Computed values

CuHg₂AlTe₄ (Pmn2₁)
functional: HSE06
strong optical absorption onset E_onset at 10 μm⁻¹: 2.270 eV
reflectance (589 nm): 31.39 %
refractive index at 589 nm: 3.520
k (589 nm): 0.303
refractive index at 193 nm: 1.827
k (193 nm): 2.281

Al₄CO₄ (Cmc2₁), +1% uniaxial strain parallel to [100]
functional: r2SCANh
strong optical absorption onset E_onset at 10 μm⁻¹: 5.920 eV
reflectance (589 nm): 7.681 %
refractive index at 589 nm: 1.767
k (589 nm): 0.000
refractive index at 193 nm: 2.177
k (193 nm): 0.189
experimental value: unstrained Al4CO4 (orthorhombic): refractive index = 1.985 (at 589 nm, least principal value)

ordered CuIn₀.₅Al₀.₅S₀.₅Se₁.₅ (P1)
functional: PBE0
strong optical absorption onset E_onset at 10 μm⁻¹: 3.290 eV
reflectance (589 nm): 21.58 %
refractive index at 589 nm: 2.735
k (589 nm): 0.000
refractive index at 193 nm: 2.784
k (193 nm): 1.452

Al8N2AsP3Sb2 (C2)
functional: PBEsol
strong optical absorption onset E_onset at 10 μm⁻¹: 1.908 eV
reflectance (589 nm): 39.53 %
refractive index at 589 nm: 4.214
k (589 nm): 0.830
refractive index at 193 nm: 1.363
k (193 nm): 2.510

Mg₂InSbO₆ (R3), +2% uniaxial strain parallel to [0001]
functional: sX-LDA
strong optical absorption onset E_onset at 10 μm⁻¹: 4.682 eV
reflectance (589 nm): 9.292 %
refractive index at 589 nm: 1.877
k (589 nm): 0.000
refractive index at 193 nm: 2.025
k (193 nm): 0.519

B8 BaO, biaxial ε∥ = -1.6%, (112̄0) plane
functional: HSE06
strong optical absorption onset E_onset at 10 μm⁻¹: 5.136 eV
reflectance (589 nm): 10.96 %
refractive index at 589 nm: 1.990
k (589 nm): 0.000
refractive index at 193 nm: 2.442
k (193 nm): 0.828
experimental value: unstrained BaO (Fm-3m): refractive index = 1.98 (at 589 nm, made by fusion)

Sr₈SnPbO₁₂ (R3̄)
functional: DD-r2SCANH
strong optical absorption onset E_onset at 10 μm⁻¹: 5.363 eV
reflectance (589 nm): 8.973 %
refractive index at 589 nm: 1.855
k (589 nm): 0.000
refractive index at 193 nm: 2.036
k (193 nm): 0.166

ordered Sr₂Ta₀.₅Nb₀.₅NO₃ (Amm2)
functional: HSE06
strong optical absorption onset E_onset at 10 μm⁻¹: 4.238 eV
reflectance (589 nm): 17.09 %
refractive index at 589 nm: 2.386
k (589 nm): 0.217
refractive index at 193 nm: 2.242
k (193 nm): 0.843